DFT-HSE06 predicts that CsRbCd2SbAs (Imm2) has a computed E_gap of 0.48 eV.